Crystal  Space group  Case  Theory  Remark  Result
tetragonal CdHgGeSe4  I-4, no. 82  -  DFT (PBEsol)  -  volume 26.0 Å³/atom
SrLaCuTe3  P21/m  (010) surface, 8.7 Å film  r²SCAN+D3(BJ)-ATM  -  IP 4.75 eV
rhombohedral Rh3Cu  R-3m, no. 166  (11-20) facet, 8.0 Å thick layer  HSE06 hybrid DFT  -  density of states within about 0.2 eV of the Fermi energy 0.684 states/eV per atom
cubic BaNbO3  -  Ta incorporated on the Nb sublattice (TaNb), 1 in every 8 substituted  rev-vdW-DF2  doubtful: it includes the strain energy of another functional's geometry  substitution energy -0.15 eV
tetragonal Hf4GeSi  I422, no. 97  neutral Ge-site vacancy (VGe), 24-atom simulation cell, with respect to the elemental phases  vdW-DF-cx  doubtful: it includes the strain energy of another functional's geometry  defect formation energy 3.69 eV
monoclinic TiV6Mn2  C2/m, no. 12  (100) facet, 17.6 Å thick layer  r2SCAN meta-GGA  -  surface energy σ 3.33 J m-2
orthorhombic Li2FeBr4  Cmmm, no. 65  neutral Br-site vacancy (VBr) (4-fold site), calculated in a cell of 28 atoms  HSE06 hybrid DFT  doubtful  theoretical largest E_g near the Fermi energy 2.116 eV
monoclinic Mg2Zn2STe3  Pm, no. 6  neutral Te-site vacancy (VTe) (site 2 of 3), calculated in a cell of 32 atoms  r2SCAN meta-GGA  -  theoretical largest E_g near the Fermi energy 1.958 eV; theoretical energy gap between occupied and unoccupied states 1.958 eV
tetragonal Ti4Cu3Al  P4mm, no. 99  Hf incorporated on the Ti sublattice (HfTi) (site 2 of 4), 1 in every 16 substituted  r²SCAN+SOC  -  density of states within about 0.4 eV of the Fermi energy 0.508 states/eV per atom
monoclinic As2Se3  C2/m, no. 12  Ir incorporated on the As sublattice (IrAs) (3-fold site), 1 in every 12 substituted  DFT-LDA  doubtful: it includes the strain energy of another functional's geometry  substitution energy 0.61 eV
Ti2Ni3  Cmcm  (001) surface, 6.4 Å film  HSE06 hybrid DFT  -  density of states within about 0.2 eV of the Fermi energy 0.467 states/eV per atom
HfV2O7  Pa-3  C substituting for O (next to 2 V), 1 in 28  DD-r²SCANH  doubtful: differences from other cells or methods may come from unequal k-meshes, smearings or other settings  maximum local spin moment 1.065 Bohr magnetons